DFT results

r2SCAN+rVV10//rev-vdW-DF2 predicts that *CH3C(CH3)N → *CH3C(CH2)N + *H on the Co/Si-terminated CoSi(100) facet (remark: not checked against measurements; the energy of spin polarization is rev-vdW-DF2's; the slab's lower magnetic state isn't used) has a reaction energy with each species adsorbed separately of 0.53 eV.